DFT results

crystal & symmetry & method & atomic volume [Å³ per atom] \\
\hline
monoclinic LaCoGeSi & #11 & r2SCAN & 18.5 \\
GaSb4Te7 & P-3m1 & r²SCAN+rVV10 & 31.3 \\